First-principles data

Formula & Space group & System & Method & Remark & Result \\
\hline
second activated complex formed as NH$_{3}$ breaks the Si–N bond of Si(NH$_{2}$)$_{3}$–NHSiH$_{3}$ (a cluster mimicking silicon nitride) in aqueous medium & - & 3 further explicit waters, etchant at 1 mol/L, associative path; at this point: H transfer & ωB97M-V/SMD//B3LYP-D4 & - & Wiberg bond index of the Si–N bond to the leaving group 0.50; intrinsic atomic orbital (IAO) charge on the Si center 1.67 e; IAO charge q(N) of the leaving atom -1.02 e \\
gas-phase dissociative electron attachment e⁻ + MoO2Cl(NEt2) → MoO2(NEt2) + Cl⁻ & - & - & B2GP-PLYP-D3(BJ)//ωB97X-D3(BJ) & not checked against measurements & thermochemical onset at 0 K 1.02 eV \\
gaseous Ir(CO)(NO) & - & name: carbonyl(nitrosyl)iridium & ωB97M-V//ωB97X-D3(BJ) & spin-contaminated & Ir 5d contribution to the orbital occupied by the extra electron at the optimized anion geometry 35 %; N 2p contribution to the orbital occupied by the extra electron at the optimized anion geometry 29 %; O 2p contribution to the orbital occupied by the extra electron at the optimized anion geometry 17 %; C 2p contribution to the orbital occupied by the extra electron at the optimized anion geometry 12 %; fraction of the relaxed anion's excess-electron orbital outside the occupied free-atom shells 7 %; rms radius of the added electron's orbital at the anion equilibrium geometry 2.0 Å \\
amorphous In$_{2}$O$_{3}$ & - & In atom (bonded to 6 O; to 5 O without the defect; 3.74 Å from the defect) at interstitial H (charge +1; as a hydroxyl; nearest metals In at 2.5 Å, In at 2.6 Å, In at 2.7 Å, In at 2.7 Å and In at 2.7 Å) & r²SCAN & such values missed their lab check, which had only other elements; a learned potential made the glass & ¹¹⁵In nuclear quadrupole coupling constant (C_Q) -166 MHz; η$_{Q}$ 0.88 \\
palladium monosilicide (PdSi) & Pnma & vacancy on the Si sublattice ($\mathrm{V_{Si}}$) & r²SCAN & - & ΔV$_{rel}$, 96-site supercell -5.8 Å3 \\
B1 MgO with 2 substitutional Be on the Mg sublattice per 16-formula-unit supercell & - & one quasi-random supercell, film orientation: (001), biaxial strain: +1%, space group: P1, pseudocubic axes: a ≤ b & LDA & not checked against measurements & a-axis length 4.177 Å; length of lattice vector b 4.185 Å; c lattice parameter 4.110 Å; V$_{cell}$/Z 17.96 Å3; maximum angular distortion of the unit cell from 90° 0.6 degrees \\
the reactant complex of the gas-phase abstraction Cu(iPr-amd) + Cl → Cu(CH3CH(CH3)NC(CH3)NC(CH3)CH3) + HCl & - & doublet; iPr-amd: N,N'-diisopropylacetamidinate & PW6B95-D3(BJ)//ωB97X-D3(BJ) & not checked against measurements & enthalpy change from the free reactants at 298 K -332.5 kJ/mol \\
rutile GeO2 & P42/mnm & H on O's site & HSE06 & - & r$_{min}$(H–Ge), charge state q = +1 1.84 Å; Δr(H) from the lattice site, q = +1 0.12 Å \\
α-cristobalite SiO$_{2}$(101) surface with 4.9 single silanol groups per nm² & - & C atom (in a molecule with no bond to the surface; bonded to 3 H and C; one of 2 alike) of intact adsorbed 3-hexyne, surface coverage 0.61 nm⁻² & HSE06 ΔSCF on r2SCAN+rVV10 geometries & not checked against measurements & core-level C 1s binding-energy shift (relative to C bonded to 3 H and C in gaseous hexyne) -0.46 eV \\
an isolated pair of neutral Ti and Ni atoms & - & lowest electronic state found, spin-unrestricted & scalar-relativistic r2SCAN & spin-contaminated, so the true ground state's may differ & N$_{α}$ − N$_{β}$ at R = 0.25 Å 0.00; N$_{α}$ − N$_{β}$ at R = 0.3 Å 0.00; N$_{α}$ − N$_{β}$ at R = 0.35 Å 0.00 \\
Ru & P63/mmc & step along [1-210] (that of faces tilted towards (10-10)) on the (10-11) surface, unreconstructed, terrace ending in a close pair of planes, one layer high, from the vicinal (20-21) surface with terraces 8.5 Å wide, lowest-energy edge termination in PBEsol, whose least coordinated atom is Ru with 8 neighbours & LDA on rescaled PBEsol geometries & such dipoles came out smaller than the few measured ones & dipole moment per step-edge period μ$_{step}$ (positive for a work function decrease) 0.056 D \\
low-density amorphous InGaZnO$_{4}$ (5.53 g/cm³) & - & O atom (bonded to 4 In at 2.11 to 2.21 Å), non-defective cell, melt-quench realization 6 & r²SCAN & such values missed their lab check; a learned potential made the glass & C_Q(¹⁷O) 1.13 MHz; η$_{Q}$ 0.60 \\